| crystal | space group | case | functional | remark | ⁹¹Zr Fermi contact term A_iso [MHz] |
|---|---|---|---|---|---|
| HfZrO₄ (hafnium zirconate) | Pc | (W(Hf)–Si(Hf)) defect complex, polar orthorhombic phase, Hf and Zr in alternate (001) planes, charge -1, spin 3/2, about C1 symmetry, nucleus: Zr with 7 O at 2.06 to 2.30 Å, 3.34 Å from the atom with the most spin | DD-PBE0 on HSE06 geometries | hardly checked against measurements for such a metal; the isotropic part is numerically unsure by about 3 MHz; the isotropic part lacks core polarization | -6.30 |
| monoclinic zirconium oxide | - | (Ga(Zr)–C(O)) defect complex, charge +2, spin 1/2, on the O site with 3 Zr at a mean 2.09 Å, about C1 symmetry, nucleus: Zr with 7 O at 2.05 to 2.28 Å, 3.11 Å from the atom with the most spin | PBEsol on HSE06 geometries | the isotropic part is numerically unsure by about 3 MHz; the isotropic part lacks core polarization | -11.9 |